a-SiO2 (1.4 free OH nm⁻²), etch step (*O)Si(OH)3 + H2O(g) → *OH + Si(OH)4(g) (H2O breaking the last Si-O back bond; once the site has reacted with 2 H2O), scission of the 1.64 Å bond at the Si with starting Si-O bonds of 1.62, 1.63, 1.63 and 1.64 Å, in-plane cell area 1.45 nm²; HSE06-D3(BJ)//r2SCAN+rVV10 (remark: one patch of a glass that a learned potential made; one site of one small amorphous model; the surface is metastable, as it has a lower form); slab LUMO energy vs. vacuum after reaction, with any gas-phase product removed -1.64 eV